Simulation summary

1. Al1 In3 N4 (Pm), uniaxial [100] strain of +2%, laterally clamped: DFT-r2SCAN average nearest-neighbor distance 2.035 Å, shortest In–neighbor distance in the first coordination shell 2.127 Å, maximum distance from In to its first-shell neighbors 2.236 Å